orthorhombic MgP₂ (301) [No. 33]
functional: DFT-r2SCAN
remark: may be polar
specific surface energy: 0.74 J m⁻²

tetragonal SrInBi₂ (112) [No. 129]
functional: r²SCAN+rVV10
specific surface energy: 0.44 J m⁻²